Relaxed structures from a DFT study of Mg on Sc's site next to N on O's site in Sc2O3 (Ia-3)

They can include metastable forms, forms that only their symmetry keeps from distorting, and reference structures, such as a clean host or a free molecule. Many lattices were held, and may come from another functional. Learned potentials proposed many of the starting structures, and made any amorphous part.

A supercell with the defect (1 Mg, 1 N, 47 O and 31 Sc atoms), relaxed in r2SCAN:
80
Lattice="0 9.8337 0 0 0 -9.8337 -9.8337 0 0" pbc="T T T"
Sc -9.828 4.945 -9.827
Sc -4.928 4.914 -9.821
Sc -2.461 7.045 -9.809
O -6.31 1.294 -8.895
O -3.52 3.63 -8.898
O -8.453 6.216 -8.894
O -1.381 8.539 -8.895
O -0.933 1.399 -8.567
O -8.905 3.526 -8.566
O -3.633 0.941 -8.455
O -6.202 3.978 -8.451
O -3.981 6.31 -8.538
O -5.854 8.447 -8.531
O -1.291 5.86 -8.43
O -8.542 8.895 -8.434
Sc -4.922 2.448 -7.734
Sc 0 7.392 -7.724
Sc -7.027 0.011 -7.371
Sc -7.702 4.941 -7.401
Sc -2.809 4.919 -7.375
Sc -2.129 9.819 -7.395
Sc 0 2.453 -7.036
Sc -4.922 7.387 -7.017
O -8.547 0.941 -6.319
O -1.291 3.982 -6.292
O -6.2 5.869 -6.293
O -3.644 8.893 -6.289
O -5.854 1.397 -6.214
O -3.983 3.522 -6.213
O -8.883 6.335 -6.2
O -0.963 8.435 -6.203
O -1.454 1.268 -5.937
O -8.401 3.677 -5.935
O -3.519 6.205 -5.856
O -6.321 8.551 -5.858
Sc -2.492 2.746 -4.984
Sc -9.772 4.941 -4.968
Sc -4.981 0.002 -4.892
Sc -0.041 0.024 -4.921
Sc -7.397 2.175 -4.935
Sc -4.902 4.936 -4.913
Sc -7.381 7.076 -4.892
Sc -2.471 7.718 -4.915
O -3.571 1.274 -3.987
O -6.272 3.659 -3.988
O -1.381 6.106 -3.968
O -8.464 8.648 -3.969
N -9.356 1.928 -3.864
O -0.565 3.092 -3.858
O -5.853 6.322 -3.622
O -3.994 8.44 -3.621
O -6.335 0.98 -3.533
O -3.517 3.941 -3.542
O -8.536 5.883 -3.53
O -1.318 8.862 -3.527
Sc -4.952 2.434 -2.823
Sc -9.813 7.414 -2.8
Sc -7.02 4.925 -2.454
Sc -2.822 9.826 -2.454
Sc -2.174 4.993 -2.383
Mg -7.633 9.74 -2.374
Sc -4.938 7.399 -2.095
Sc -9.803 2.423 -1.941
O -1.314 0.908 -1.355
O -8.531 4.016 -1.358
O -3.64 5.868 -1.382
O -6.181 8.868 -1.368
O -3.995 1.386 -1.302
O -5.848 3.53 -1.3
O -0.961 6.34 -1.275
O -8.886 8.405 -1.269
O -8.416 1.269 -0.977
O -1.424 3.652 -1.003
O -6.309 6.196 -0.929
O -3.521 8.546 -0.932
Sc -2.475 2.094 -0.002
Sc -7.371 2.802 -0.013
Sc -7.373 7.733 -0.003
Sc -9.811 9.807 -0.019
Sc -4.936 9.827 -0.01

A supercell with the defect (1 Mg, 1 N, 47 O and 31 Sc atoms), relaxed in HSE06:
80
Lattice="0 9.8337 0 0 0 -9.8337 -9.8337 0 0" pbc="T T T"
Sc -9.827 4.945 -9.827
Sc -4.929 4.915 -9.821
Sc -2.462 7.049 -9.806
O -6.31 1.295 -8.892
O -3.521 3.63 -8.896
O -8.454 6.216 -8.888
O -1.382 8.54 -8.889
O -0.937 1.398 -8.566
O -8.903 3.529 -8.566
O -3.633 0.945 -8.457
O -6.202 3.976 -8.453
O -3.979 6.308 -8.536
O -5.857 8.45 -8.528
O -1.291 5.863 -8.431
O -8.543 8.892 -8.435
Sc -4.923 2.449 -7.733
Sc 0 7.392 -7.721
Sc -7.029 0.011 -7.371
Sc -7.701 4.94 -7.4
Sc -2.807 4.919 -7.375
Sc -2.13 9.821 -7.394
Sc 0.001 2.453 -7.037
Sc -4.922 7.387 -7.018
O -8.547 0.944 -6.317
O -1.291 3.979 -6.289
O -6.199 5.872 -6.292
O -3.644 8.89 -6.289
O -5.857 1.395 -6.215
O -3.979 3.524 -6.214
O -8.881 6.331 -6.2
O -0.966 8.438 -6.202
O -1.453 1.268 -5.937
O -8.4 3.678 -5.937
O -3.52 6.205 -5.858
O -6.32 8.551 -5.86
Sc -2.49 2.744 -4.984
Sc -9.77 4.939 -4.968
Sc -4.98 0.003 -4.895
Sc -0.041 0.026 -4.919
Sc -7.4 2.176 -4.932
Sc -4.902 4.935 -4.915
Sc -7.38 7.076 -4.894
Sc -2.471 7.718 -4.916
O -3.574 1.275 -3.986
O -6.267 3.659 -3.986
O -1.378 6.105 -3.961
O -8.47 8.641 -3.969
N -9.36 1.935 -3.87
O -0.548 3.075 -3.87
O -5.854 6.32 -3.621
O -3.994 8.444 -3.621
O -6.332 0.985 -3.536
O -3.508 3.938 -3.544
O -8.534 5.885 -3.533
O -1.32 8.858 -3.528
Sc -4.95 2.434 -2.823
Sc -9.812 7.414 -2.799
Sc -7.019 4.926 -2.454
Sc -2.822 9.826 -2.455
Sc -2.179 5.001 -2.38
Mg -7.629 9.738 -2.371
Sc -4.939 7.4 -2.095
Sc -9.802 2.422 -1.947
O -1.315 0.91 -1.353
O -8.532 4.015 -1.356
O -3.644 5.874 -1.379
O -6.178 8.863 -1.361
O -3.993 1.383 -1.303
O -5.85 3.533 -1.3
O -0.968 6.339 -1.273
O -8.887 8.4 -1.263
O -8.423 1.272 -0.974
O -1.422 3.652 -1.012
O -6.309 6.196 -0.932
O -3.522 8.547 -0.935
Sc -2.475 2.094 -0.003
Sc -7.371 2.802 -0.013
Sc -7.374 7.732 -0.002
Sc -9.812 9.807 -0.018
Sc -4.936 9.827 -0.007

A supercell with the defect (1 Mg, 1 N, 47 O and 31 Sc atoms), relaxed in PBEsol:
80
Lattice="0 9.8337 0 0 0 -9.8337 -9.8337 0 0" pbc="T T T"
Sc -9.829 4.944 -9.827
Sc -4.93 4.914 -9.819
Sc -2.461 7.041 -9.805
O -6.307 1.295 -8.894
O -3.523 3.629 -8.897
O -8.456 6.215 -8.89
O -1.381 8.539 -8.891
O -0.935 1.396 -8.564
O -8.904 3.531 -8.564
O -3.631 0.943 -8.457
O -6.203 3.977 -8.452
O -3.981 6.306 -8.536
O -5.855 8.45 -8.528
O -1.291 5.862 -8.431
O -8.542 8.892 -8.435
Sc -4.923 2.448 -7.741
Sc -0.001 7.393 -7.728
Sc -7.022 0.012 -7.371
Sc -7.708 4.94 -7.401
Sc -2.814 4.919 -7.375
Sc -2.123 9.82 -7.394
Sc -0.001 2.453 -7.028
Sc -4.922 7.388 -7.011
O -8.545 0.943 -6.318
O -1.294 3.981 -6.289
O -6.2 5.871 -6.289
O -3.643 8.892 -6.287
O -5.854 1.394 -6.216
O -3.983 3.525 -6.214
O -8.882 6.33 -6.201
O -0.967 8.439 -6.204
O -1.449 1.27 -5.936
O -8.406 3.676 -5.934
O -3.521 6.206 -5.857
O -6.317 8.551 -5.858
Sc -2.495 2.75 -4.988
Sc -9.773 4.946 -4.97
Sc -4.978 0.004 -4.895
Sc -0.039 0.024 -4.919
Sc -7.399 2.174 -4.936
Sc -4.901 4.937 -4.913
Sc -7.379 7.068 -4.893
Sc -2.472 7.724 -4.915
O -3.572 1.274 -3.986
O -6.269 3.661 -3.986
O -1.38 6.104 -3.961
O -8.469 8.639 -3.974
N -9.363 1.93 -3.874
O -0.546 3.077 -3.874
O -5.853 6.32 -3.62
O -3.994 8.445 -3.62
O -6.326 0.988 -3.54
O -3.513 3.938 -3.546
O -8.534 5.886 -3.534
O -1.318 8.856 -3.528
Sc -4.947 2.436 -2.828
Sc -9.815 7.411 -2.804
Sc -7.014 4.925 -2.453
Sc -2.826 9.825 -2.454
Sc -2.176 4.998 -2.377
Mg -7.635 9.744 -2.375
Sc -4.937 7.4 -2.089
Sc -9.804 2.423 -1.943
O -1.314 0.908 -1.353
O -8.531 4.018 -1.355
O -3.641 5.872 -1.376
O -6.177 8.862 -1.359
O -3.993 1.383 -1.302
O -5.849 3.533 -1.3
O -0.966 6.338 -1.271
O -8.889 8.401 -1.263
O -8.424 1.276 -0.969
O -1.423 3.652 -1.009
O -6.307 6.195 -0.93
O -3.522 8.546 -0.933
Sc -2.474 2.088 -0.002
Sc -7.373 2.809 -0.012
Sc -7.374 7.736 0
Sc -9.812 9.807 -0.017
Sc -4.934 9.826 -0.007

A supercell with the defect (1 Mg, 1 N, 47 O and 31 Sc atoms), relaxed in RPBE:
80
Lattice="0 9.8337 0 0 0 -9.8337 -9.8337 0 0" pbc="T T T"
Sc -9.829 4.943 -9.828
Sc -4.927 4.914 -9.822
Sc -2.461 7.043 -9.809
O -6.32 1.291 -8.897
O -3.509 3.633 -8.901
O -8.445 6.213 -8.896
O -1.389 8.542 -8.898
O -0.928 1.406 -8.572
O -8.908 3.518 -8.572
O -3.984 6.317 -8.542
O -5.85 8.441 -8.535
O -3.637 0.937 -8.448
O -6.197 3.981 -8.443
O -1.286 5.856 -8.422
O -8.545 8.899 -8.426
Sc -4.922 2.447 -7.734
Sc 0 7.393 -7.725
Sc -7.027 0.013 -7.37
Sc -7.699 4.942 -7.402
Sc -2.808 4.918 -7.375
Sc -2.13 9.817 -7.395
Sc 0 2.453 -7.035
Sc -4.921 7.388 -7.017
O -8.551 0.937 -6.324
O -1.288 3.986 -6.297
O -6.195 5.867 -6.299
O -3.648 8.898 -6.296
O -5.851 1.404 -6.208
O -3.988 3.516 -6.21
O -8.885 6.344 -6.195
O -0.961 8.427 -6.198
O -1.462 1.265 -5.934
O -8.393 3.68 -5.933
O -3.51 6.201 -5.853
O -6.329 8.555 -5.856
Sc -2.494 2.747 -4.984
Sc -9.772 4.945 -4.969
Sc -4.983 0.002 -4.889
Sc -0.039 0.024 -4.916
Sc -7.401 2.173 -4.931
Sc -4.902 4.937 -4.912
Sc -7.381 7.079 -4.889
Sc -2.47 7.717 -4.913
O -3.564 1.269 -3.99
O -6.282 3.665 -3.991
O -1.39 6.099 -3.973
O -8.454 8.656 -3.971
N -9.356 1.922 -3.865
O -0.561 3.088 -3.859
O -5.85 6.331 -3.625
O -3.998 8.433 -3.625
O -6.334 0.983 -3.525
O -3.519 3.938 -3.536
O -8.54 5.883 -3.522
O -1.314 8.861 -3.517
Sc -4.951 2.435 -2.825
Sc -9.814 7.412 -2.798
Sc -7.019 4.926 -2.454
Sc -2.822 9.826 -2.455
Sc -2.172 4.99 -2.386
Mg -7.641 9.748 -2.38
Sc -4.939 7.401 -2.094
Sc -9.802 2.421 -1.94
O -1.31 0.9 -1.363
O -8.535 4.023 -1.368
O -3.645 5.865 -1.392
O -6.179 8.873 -1.377
O -3.998 1.395 -1.299
O -5.843 3.524 -1.297
O -0.959 6.345 -1.272
O -8.891 8.398 -1.265
O -8.405 1.266 -0.98
O -1.43 3.651 -1.004
O -6.316 6.193 -0.924
O -3.514 8.55 -0.929
Sc -2.474 2.092 -0.002
Sc -7.37 2.803 -0.015
Sc -7.372 7.735 -0.003
Sc -9.81 9.808 -0.018
Sc -4.937 9.828 -0.011
